DFT results

BEEF-vdW predicts that an isolated sheet of In$_2$ScSe$_4$ (R-3m) (1 layer) has a formation energy of -0.84 eV atom⁻¹.
SevenNet-0+D3(BJ) (machine-learned potential) gives In6TeSeF14 (Cm) a formation energy of -2.05 eV atom⁻¹.
hybrid DFT (HSE06) predicts that ordered Ga$_2$SiSe$_{0.5}$S$_{0.5}$ (I-4) has a formation energy of -0.31 eV atom⁻¹.
DFT (r2SCAN) predicts that Sn$_2$ZnLu (P4/nmm) has a formation energy of -0.38 eV atom⁻¹.
optB88-vdW gives Y6CoBr10 (P-1) (remark: doubtful: it includes the strain energy of another functional's geometry) a formation energy of -1.98 eV atom⁻¹.
LAK gives Y$_2$C$_3$N$_6$ (C2/m) (remark: doubtful: it includes the strain energy of another functional's geometry) a formation energy of -1.04 eV atom⁻¹.
PET-OMat-S (machine-learned potential) predicts that InAu$_3$Mg$_4$ (R-3m) has a formation energy of -0.48 eV atom⁻¹.
DFT (r2SCAN) gives Ti$_2$Si (I4/mcm) a formation energy of -0.73 eV atom⁻¹.